hexagonal Y$_3$PtIn$_5$ [P-62m] by DFT-r2SCAN → enthalpy of formation -0.80 eV per atom
KLiZnO2 [C2/m] by DFT-PBEsol → enthalpy of formation -1.58 eV per atom
Nb5VIrAu [Pmm2] by DFT-r2SCAN → enthalpy of formation -0.28 eV per atom
tetragonal Hf$_3$Sc$_3$Ru$_4$Ga$_2$ [I4/mmm] by DFT-PBEsol → enthalpy of formation -0.67 eV per atom